DFT results

1. Zn2GaO2N [Cmc21]: DFT-HSE06 HSE06 Fermi surface complexity factor for electrons 1, HSE06 electron effective mass along the lightest direction 0.22 m₀, HSE06 electron effective mass along the heaviest direction 0.23 m₀, assured n-type complexity factor calculated with the HSE06 hybrid functional 1, assured electron density-of-states effective mass (HSE06) 0.22 m₀, minimum vertical separation between the two lowest conduction bands near the CBM (HSE06, up to 5 eV) 3.88 eV
2. CdMn2Cl6 [P-31m]: DFT-HSE06 (remark: without spin-orbit coupling) HSE06 Fermi surface complexity factor for electrons 0.9, HSE06 electron effective mass along the lightest direction 0.50 m₀, HSE06 electron effective mass along the heaviest direction 0.71 m₀, minimum vertical separation between the two lowest conduction bands near the CBM (HSE06) 0.47 eV, assured n-type complexity factor calculated with the HSE06 hybrid functional 0.9, assured electron density-of-states effective mass (HSE06) 0.48 m₀
3. chalcopyrite SnCdP₂ [I-42d]: DFT-HSE06 HSE06 Fermi surface complexity factor for electrons 0.9, HSE06 electron effective mass along the lightest direction 0.09 m₀, HSE06 electron effective mass along the heaviest direction 0.09 m₀, minimum vertical separation between the two lowest conduction bands near the CBM (HSE06) 0.93 eV, assured n-type complexity factor calculated with the HSE06 hybrid functional 0.9, assured electron density-of-states effective mass (HSE06) 0.09 m₀
4. Tl2CdGeTe4 [I-42m]: DFT-HSE06 HSE06 Fermi surface complexity factor for electrons 1.8, HSE06 electron effective mass along the lightest direction 0.48 m₀, HSE06 electron effective mass along the heaviest direction 0.61 m₀, minimum vertical separation between the two lowest conduction bands near the CBM (HSE06) 0.45 eV, assured n-type complexity factor calculated with the HSE06 hybrid functional 1.7, assured electron density-of-states effective mass (HSE06) 0.76 m₀
5. AgInSnSe₄ (silver indium tin selenide) [I-4]: DFT-HSE06 HSE06 Fermi surface complexity factor for electrons 1, HSE06 electron effective mass along the lightest direction 0.16 m₀, HSE06 electron effective mass along the heaviest direction 0.24 m₀, minimum vertical separation between the two lowest conduction bands near the CBM (HSE06) 1.66 eV, assured n-type complexity factor calculated with the HSE06 hybrid functional 1, assured electron density-of-states effective mass (HSE06) 0.18 m₀
6. tetradymite-type Bi2Te2Se [R-3m]: DFT-HSE06 HSE06 Fermi surface complexity factor for electrons 3.3, HSE06 electron effective mass along the lightest direction 0.16 m₀, HSE06 electron effective mass along the heaviest direction 1.26 m₀, minimum vertical separation between the two lowest conduction bands near the CBM (HSE06) 0.73 eV, assured n-type complexity factor calculated with the HSE06 hybrid functional 3.3, assured electron density-of-states effective mass (HSE06) 0.49 m₀
7. GaZnAsS [R3m]: DFT-HSE06 HSE06 Fermi surface complexity factor for electrons 0.9, HSE06 electron effective mass along the lightest direction 0.14 m₀, HSE06 electron effective mass along the heaviest direction 0.15 m₀, minimum vertical separation between the two lowest conduction bands near the CBM (HSE06) 0.59 eV, assured n-type complexity factor calculated with the HSE06 hybrid functional 0.9, assured electron density-of-states effective mass (HSE06) 0.14 m₀
8. kesterite SnZnCu₂S₄: DFT-HSE06 HSE06 Fermi surface complexity factor for electrons 0.9, HSE06 electron effective mass along the lightest direction 0.20 m₀, HSE06 electron effective mass along the heaviest direction 0.20 m₀, minimum vertical separation between the two lowest conduction bands near the CBM (HSE06) 1.56 eV, assured n-type complexity factor calculated with the HSE06 hybrid functional 0.9, assured electron density-of-states effective mass (HSE06) 0.19 m₀